Simulation summary

Compound	Case	Theory	Remark	Total energy relative to the wurtzite structure [meV per formula unit]
zinc blende GaN co-doped with 4.17% Zn and 4.17% Si on the cation sites	stress-free, Ga44Zn2Si2N48 SQS supercell, one configuration	DFT (LDA)	not checked against measurements	15.0